Computed values

Formula  Symmetry  System  Method  Remark  Nearest-neighbour distance d_NN of Mo (neighbour: O), charge +6 [Å]  Nearest-neighbour distance d_NN of Mo (neighbour: O), charge +4 [Å]  Nearest-neighbour distance d_NN of Mo (neighbour: O), charge +3 [Å]  Nearest-neighbour distance d_NN of Mo (neighbour: O), charge +2 [Å]
ceria (CeO2)  Fm-3m  Mo interstitial defect  HSE06  this charge state isn't settled  1.80  2.12  2.17  2.21